Calculated properties

TiTaO4 (space group Cmmm) by r2SCAN meta-GGA (remark: the magnetic order is undecided) → net magnetization 0.0 Bohr magnetons per atom
RhSn (space group P6/mmm) by DFT (PBEsol) → net magnetization 0.0 Bohr magnetons per atom
NbC8 (space group P6/mmm) by r2SCAN meta-GGA → net magnetization 0.2 Bohr magnetons per atom
La9BiP6S2 (space group P-3m1) by r2SCAN meta-GGA → net magnetization 0.0 Bohr magnetons per atom
Bi3TeSe6 (space group P21/m) by r²SCAN+rVV10 → net magnetization 0.0 Bohr magnetons per atom
TlBiSe2 (space group Fd-3m) by r²SCAN+rVV10 → net magnetization 0.0 Bohr magnetons per atom
LiGaTi2O6 (space group R3) by r2SCAN meta-GGA → net magnetization 0.0 Bohr magnetons per atom
K4SnSi7As12 (space group C2/c) by r2SCAN meta-GGA → net magnetization 0.0 Bohr magnetons per atom
CaPd3B (space group R3m) by r2SCAN meta-GGA → net magnetization 0.0 Bohr magnetons per atom
FeCoAs2 (space group Pmn2_1) by r2SCAN meta-GGA (remark: the magnetic order is undecided) → net magnetization 0.2 Bohr magnetons per atom
Na3AgAu2Se3 (space group C2/m) by r²SCANh → net magnetization 0.0 Bohr magnetons per atom
TlZn3O4 (space group I-42m) by r2SCAN meta-GGA (remark: the magnetic order is undecided) → net magnetization 0.1 Bohr magnetons per atom